1. bare (010) face of beta-Ga$_{2}$O$_{3}$, surface O atom (bonded to 2 Ga, and to Si of the adsorbate; level with the adsorbate-free surface's top heavy atom) beside reacted Si2H6 (split into H5Si2 (on O) and H (on Ga)), coverage 0.73 per nm²: r2SCAN on r2SCAN+rVV10 geometries (remark: the surface is metastable, as it has a lower form; other products may be lower) O Bader charge (ground state) -1.48 e, Bader charge of O with the core hole (hole charge included) -0.89 e
2. bromellite (BeO), Sr$_\text{Be}$: r²SCAN no. of unpaired e⁻ (charge +1) 1, no. of unpaired e⁻ (charge 0) 0.0, no. of unpaired e⁻ (charge -2) 0.0
3. amorphous indium-zinc oxide (5:1 In:Zn), O atom (of a hydroxyl; neighbours In at 2.26 Å (which has 6 O), In at 2.30 Å (5 O), In at 2.33 Å (6 O); H at 1.007 Å; 1.01 Å from the defect) at interstitial H (charge +1; as a hydroxyl; nearest metals In at 2.6 Å, In at 2.7 Å, In at 2.8 Å, In at 2.9 Å and In at 3.0 Å): r2SCAN with a full core hole (remark: such values missed their lab check; a learned potential made the glass) shift in the O K-edge absorption threshold with respect to the same atom without the defect 1.88 eV, O K-edge NEXAFS centroid shift referenced to the same atom without the defect 1.28 eV
4. transition state of the gas-phase protolysis Cu(acac)2 + HN(CH3)2 → Cu(N(CH3)2)(acac) + Hacac, doublet path; Hacac: acetylacetone (enol), acac: acetylacetonate: ωB97X-D3(BJ) magnitude of ν$_{imag}$ 66 cm^-1, Hirshfeld partial charge summed over the first reactant's atoms 0.02 e, excess of spin-up over spin-down electrons on the first reactant's atoms 0.60